DFT results

Formula, Space group, Functional, Result
Ba3SrSe3Te, Pmmm, GGA-PBEsol, Voigt–Reuss–Hill shear modulus 22.29 GPa; aggregate Young's modulus Y (VRH) 56.12 GPa; mixing enthalpy with respect to Pmmm Ba4Se3Te and Pmmm Sr4Se3Te 12.85 meV/atom; ν_VRH 0.259; polycrystalline P-wave velocity 3.688 km/s; S-wave velocity of the polycrystalline material 2.103 km/s
RbClF, I4/mmm, SevenNet-l3i5 (machine-learned potential), Voigt–Reuss–Hill shear modulus 6.96 GPa; aggregate Young's modulus Y (VRH) 18.43 GPa; elastic constant C11 30.10 GPa; elastic constant C12 11.34 GPa; elastic constant C13 7.71 GPa; elastic constant C33 44.09 GPa
Sr2AgCuO4, P4/mmm, SevenNet-0 (machine-learned potential), Voigt–Reuss–Hill shear modulus 44.35 GPa; aggregate Young's modulus Y (VRH) 113.7 GPa; elastic constant C11 211.0 GPa; elastic constant C12 71.50 GPa; elastic constant C13 31.74 GPa; elastic constant C33 127.4 GPa
NaLiMn2Cl6, R3, GGA-PBEsol, Voigt–Reuss–Hill shear modulus 12.98 GPa; aggregate Young's modulus Y (VRH) 34.36 GPa; highest Γ-point phonon frequency of the simulation cell 253.5 cm⁻¹; max. atomic spin moment m_s 4.425 Bohr magnetons; E_MAE (easy axis > 0) 0.003 meV/atom; uniaxial magnetocrystalline anisotropy constant K_u (positive for easy axis) 0.021 MJ/m³